zinc blende Si0.5Ge0.5, Cu at the Si position (CuSi), chemically ordered alloy, most stable configuration at every charge state
functional: DFT-HSE06
remark: it may have changed its form; not checked against measurements
change in defect formation energy at -1% strain under uniaxial stress along [110] for charge state -2, most favorable orientation, Fermi level at the VBM: -204 meV

c-silicon, substitutional Mn (MnSi), ground-state structure at each charge state q
functional: DFT-HSE06
remark: it may have changed its form
change in defect formation energy at -1% strain under uniaxial stress along [110] for charge state -1, most favorable orientation, Fermi level at the VBM: -124 meV